- gaseous SiH2FBr, name: bromofluorosilane: ωB97X-D3(BJ) θ_H-Si-H 113 degrees
- an adlayer of atomic Pt on Pt(111), 1.29 nm² cell: optB88-vdW//rev-vdW-DF2 (remark: not checked against measurements; at best metastable in rev-vdW-DF2; lies above a mixture of thinner and denser layers in rev-vdW-DF2) mean formation energy per adsorbate at 15.5 per nm², against Pt(s) 0.08 eV
- reaction of H$_3$O⁺(aq) with the SiCN model cluster Si(NH$_2$)$_3$-N(CH$_3$)$_2$ that hydrolyzes the Si–N bond, 3 further explicit waters, etchant at 1 mol/L, associative path: ωB97M-V/SMD//B3LYP-D4 (remark: this method missed its lab check; the change with temperature is unreliable; probably overstates the barrier, as another protonated group would leave first; ωB97M-V's Si-N barriers are far below those from measured etch rates) Gibbs free energy of activation ΔG‡ at 80 °C for the greatest climb from the reactants or any previously reached minimum 38.1 kJ/mol, log10 of the reaction rate per bond in 1/s from the Eyring equation at 80 °C with 1 M etchant 7.2, Gibbs free energy of activation ΔG‡ at 160 °C for the greatest climb from the reactants or any previously reached minimum 43.4 kJ/mol, log10 of the reaction rate per bond in 1/s from the Eyring equation at 160 °C with 1 M etchant 7.7
- Si in place of Hf at the 180° domain wall on (010) in polar orthorhombic (Pca21) HfO2, with the tetragonal pattern reversed and the polar layers in register, which is locally Pbca, at +1% biaxial strain across the polar axis, charge 0, defect at (0, 0, 0) of the non-polar parent's cell, one defect per 53 Å² of wall: HSE06 on r2SCAN+rVV10 geometries (remark: not checked against measurements) domain-wall binding energy of the defect (positive = bound) -0.005 eV, magnitude of the energy change of the defect from one domain to the other 0.000 eV
- In-Ga-Zn oxide (amorphous, 2:2:1 metal atomic ratio), Ga atom (bonded to 5 O; 3.17 Å from the defect) at interstitial H (charge -1; as a hydroxyl; nearest metals Zn at 2.4 Å, Ga at 2.5 Å, In at 2.5 Å, In at 3.0 Å and Ga at 3.2 Å): HSE06 on r2SCAN geometries (remark: such values missed their lab check; a learned potential made the glass; it may ionize in a larger cell; metals trap two of the electrons, and in HSE06 such forms are almost never as stable as charge +1) ⁷¹Ga NMR quadrupolar coupling parameter C_Q -16.5 MHz
- LiCa$_2$Ge$_3$ (Pnnm), r2SCAN structure, axes c < a < b: r2SCAN + Boltzmann transport with a constant mean free path (remark: this method missed its lab check; so anisotropic that a polycrystal's value can lie far from the mean; numerically unsure, as it hardly conducts in one direction) Hall carrier density at 295 K from the absolute value of the average Hall coefficient 0.663 ×10²² cm⁻³
- initially bare Ge(100), with buckled dimers (p(2×2)), after adsorbing 3.1 Cl per nm², reaction HCl(g) → Cl(surface) + 1/2 H2(g), 1.28 nm² cell: rev-vdW-DF2//r2SCAN+rVV10 (remark: r2SCAN+rVV10 missed its lab check on metals) ΔE$_r$ averaged over coverage from 0 to this value -1.14 eV
- bilayer GaS (parallel, AbbA BccB stacking), sites lettered from the bottom, anions in capitals, in an applied vertical field D/ε0, positive upward, atoms held fixed: LDA (remark: not checked against measurements) calculated bandgap at an external field of -2 V/nm 1.882 eV, calculated bandgap at an external field of -1 V/nm 1.940 eV, calculated bandgap at an external field of -0.4 V/nm 1.958 eV, calculated bandgap at an external field of 0 V/nm 1.958 eV, calculated bandgap at an external field of 0.4 V/nm 1.950 eV, calculated bandgap at an external field of 1 V/nm 1.926 eV